Calculated properties

Crystal, Symmetry, Case, Theory, Remark, Result
ordered Rb₀.₂₅Na₀.₇₅F, Pm3̄m, -, PBEsol, -, Θ_D (elastic) 354.2 K
AuAg₃, P6̄m2, "neutral Au on the Ag site (Au_Ag) (next to 12 Ag), 36-atom cell, Ag-rich", PBE, doubtful: it includes the strain energy of another functional's geometry, formation enthalpy -0.22 eV